First-principles data

Calculations on Ag4Zn (space group Immm) with DFT-r2SCAN (remark: metallic, and in good metals electrons carry most of the heat) yield a bulk over shear modulus of 4.17, a longitudinal sound speed of 3.74 km/s, a transverse sound speed of 1.59 km/s, a mean sound speed of 1.80 km/s, a Debye temperature of 210 K and a minimum lattice thermal conductivity of 0.59 W/(m K).
Calculations on Ni4InSe8 (space group F-43m) with DFT-r2SCAN (remark: metallic, and in good metals electrons carry most of the heat) yield a bulk over shear modulus of 2.54, a longitudinal sound speed of 3.96 km/s, a transverse sound speed of 2.01 km/s, a mean sound speed of 2.25 km/s, a Debye temperature of 242 K and a minimum lattice thermal conductivity of 0.58 W/(m K).
Calculations on trigonal Sr3MgNb2O9 (strontium magnesium niobate) (space group P-3m1) with DFT-r2SCAN yield a bulk over shear modulus of 1.67, a longitudinal sound speed of 7.14 km/s, a transverse sound speed of 4.12 km/s, a mean sound speed of 4.57 km/s, a Debye temperature of 581 K and a minimum lattice thermal conductivity of 1.6 W/(m K).
With DFT-r2SCAN, we obtain for cubic boron arsenide (space group F-43m) a bulk over shear modulus of 1.03, a longitudinal sound speed of 7.89 km/s, a transverse sound speed of 5.13 km/s, a mean sound speed of 5.63 km/s, a Debye temperature of 700 K and a minimum lattice thermal conductivity of 1.8 W/(m K). Measurements on it find a Debye temperature of 800 K (zincblende).
With DFT-r2SCAN, we obtain for tetragonal Y4CoCu3 (space group P4/mmm) (remark: metallic, and in good metals electrons carry most of the heat) a bulk over shear modulus of 1.93, a longitudinal sound speed of 4.50 km/s, a transverse sound speed of 2.49 km/s, a mean sound speed of 2.78 km/s, a Debye temperature of 302 K and a minimum lattice thermal conductivity of 0.70 W/(m K).
Calculations on monoclinic NaMnO4 (sodium permanganate) (space group P21/c) with DFT-r2SCAN yield a bulk over shear modulus of 2.02, a longitudinal sound speed of 3.68 km/s, a transverse sound speed of 2.01 km/s, a mean sound speed of 2.24 km/s, a Debye temperature of 277 K and a minimum lattice thermal conductivity of 0.74 W/(m K).
With DFT-r2SCAN, we obtain for orthorhombic TiCu4Zn (space group Pmmm) (remark: metallic, and in good metals electrons carry most of the heat) a bulk over shear modulus of 3.04, a longitudinal sound speed of 5.07 km/s, a transverse sound speed of 2.43 km/s, a mean sound speed of 2.73 km/s, a Debye temperature of 349 K and a minimum lattice thermal conductivity of 1.0 W/(m K).
With r2SCAN+rVV10, we obtain for monoclinic Sn2TeSe6 (space group C2/m) a bulk over shear modulus of 1.72, a longitudinal sound speed of 3.07 km/s, a transverse sound speed of 1.76 km/s, a mean sound speed of 1.95 km/s, a Debye temperature of 194 K and a minimum lattice thermal conductivity of 0.41 W/(m K).
With r2SCAN+rVV10, we obtain for Ag2ZnBr4 (space group I-42m) a bulk over shear modulus of 6.07, a longitudinal sound speed of 2.04 km/s, a transverse sound speed of 0.75 km/s, a mean sound speed of 0.85 km/s, a Debye temperature of 82 K and a minimum lattice thermal conductivity of 0.21 W/(m K).
Calculations on CeIrGe3 (space group I4mm) with DFT-r2SCAN (remark: metallic, and in good metals electrons carry most of the heat) yield a bulk over shear modulus of 2.14, a longitudinal sound speed of 4.40 km/s, a transverse sound speed of 2.36 km/s, a mean sound speed of 2.64 km/s, a Debye temperature of 291 K and a minimum lattice thermal conductivity of 0.70 W/(m K).
Calculations on tetragonal Ba2PdAu3Al4 (space group P-4m2) with DFT-r2SCAN (remark: metallic, and in good metals electrons carry most of the heat) yield a bulk over shear modulus of 3.37, a longitudinal sound speed of 3.49 km/s, a transverse sound speed of 1.61 km/s, a mean sound speed of 1.81 km/s, a Debye temperature of 192 K and a minimum lattice thermal conductivity of 0.47 W/(m K).
Calculations on rhombohedral Ca4Ag3In (space group R-3m) with DFT-r2SCAN (remark: metallic, and in good metals electrons carry most of the heat) yield a bulk over shear modulus of 1.84, a longitudinal sound speed of 3.80 km/s, a transverse sound speed of 2.13 km/s, a mean sound speed of 2.37 km/s, a Debye temperature of 239 K and a minimum lattice thermal conductivity of 0.51 W/(m K).
Calculations on triclinic Gd3(BO3)S3 (space group P-1) with DFT-r2SCAN yield a bulk over shear modulus of 2.05, a longitudinal sound speed of 5.14 km/s, a transverse sound speed of 2.79 km/s, a mean sound speed of 3.12 km/s, a Debye temperature of 361 K and a minimum lattice thermal conductivity of 0.91 W/(m K).
Calculations on triclinic C14H18Cl2N2Pd (space group P-1) with r2SCAN+rVV10 yield a bulk over shear modulus of 2.16, a longitudinal sound speed of 3.29 km/s, a transverse sound speed of 1.76 km/s, a mean sound speed of 1.97 km/s, a Debye temperature of 275 K and a minimum lattice thermal conductivity of 0.84 W/(m K).
With DFT-r2SCAN, we obtain for ZrTi4Mn (space group C2/m) (remark: metallic, and in good metals electrons carry most of the heat) a bulk over shear modulus of 2.00, a longitudinal sound speed of 6.13 km/s, a transverse sound speed of 3.36 km/s, a mean sound speed of 3.74 km/s, a Debye temperature of 435 K and a minimum lattice thermal conductivity of 1.1 W/(m K).
Calculations on La6PtSe5 (space group C2/m) with r2SCAN+rVV10 (remark: metallic, and in good metals electrons carry most of the heat) yield a bulk over shear modulus of 2.11, a longitudinal sound speed of 4.08 km/s, a transverse sound speed of 2.20 km/s, a mean sound speed of 2.46 km/s, a Debye temperature of 240 K and a minimum lattice thermal conductivity of 0.51 W/(m K).